Simulation summary

compound, system, functional, remark, in-plane (⊥ c) lattice thermal conductivity at 300 K [W/m-K], κ_L ∥ c at 300 K [W/m-K]
4H-silicon carbide, "Al_i, 4H, q = +1, without phonon-carrier scattering, n_def = 1×10²⁰ cm⁻³", PBEsol (partly with r2SCAN force constants) + T-matrix and Boltzmann transport, "the same calculation in r2SCAN missed its lab check on dopants that give free carriers; the defect's scattering is probably a little low; from a small supercell, whose images affect the defect strongly", 179, 169